DFT results

Formula  Case  Theory  Remark  Result
decomposition of SiF3* into SiF2* and F* over Ni/Si-terminated NiSi(010) (lattice constants ordered b < a < c)  -  rev-vdW-DF2  this method missed its lab check  activation barrier relative to the adsorbed reactant 0.36 eV
elementary step CF3C(O)2CC(CF3)O* + * → CF3C(O)CC(CF3)O* + O* on Rh(211)  -  r2SCAN+rVV10//rev-vdW-DF2  the same calculation in rev-vdW-DF2 missed its lab check; the slab's lower magnetic state isn't used  activation barrier relative to the adsorbed reactant 0.49 eV
elementary step SiHBr2* + * → SiHBr* + Br* on Mo(111)  -  optB88-vdW//rev-vdW-DF2  the same calculation in rev-vdW-DF2 missed its lab check; a reactant or product has no intact minimum; further bonds break past the saddle  activation barrier relative to the adsorbed reactant 0.13 eV
reaction Ni(tmeda)Cl* → Ni(tmeda)* + Cl* on Ni-terminated δ-Ni2Si(100) (axes b < a < c)  tmeda: tetramethylethylenediamine  optB88-vdW//rev-vdW-DF2  the same calculation in rev-vdW-DF2 missed its lab check; the top lies below the separated reactants or products  activation barrier relative to the adsorbed reactant -0.05 eV
SiH2Cl2* → SiHCl2* + H* on Co-precovered Co/Si-terminated CoSi(100) (20.5 Co/nm²)  A = 1.17 nm²  rev-vdW-DF2  this method missed its lab check on clean surfaces' barriers; it may split as it lands; the saddle is mainly another motion than the bond's breaking; further bonds break past the saddle  activation barrier relative to the adsorbed reactant 0.09 eV
the reaction AlHCl2* → AlHCl* + Cl* on Ni(111)  -  RPBE//rev-vdW-DF2  DFT didn't follow the whole path  activation barrier relative to the adsorbed reactant 0.05 eV; apparent activation energy relative to the gas-phase reactant -0.61 eV
cyclo[CH(SiH)CHCHCHCH]* → cyclo[CH(Si)CHCHCHCH]* + H* on the Si-terminated (111) surface of CoSi2  -  optB88-vdW//rev-vdW-DF2  the same calculation in rev-vdW-DF2 missed its lab check  activation barrier relative to the adsorbed reactant 0.92 eV
ScSi(010) surface reaction cyclo[CH(SiH3)CHCHCHCH](ad) → cyclo[CH(SiH2)CHCHCHCH](ad) + H(ad) (Sc/Si-terminated, axis convention c < a < b)  -  optB88-vdW//rev-vdW-DF2  the same calculation in rev-vdW-DF2 missed its lab check; the program warned about an electronic state  activation barrier relative to the adsorbed reactant 0.29 eV; apparent activation energy relative to the gas-phase reactant -1.95 eV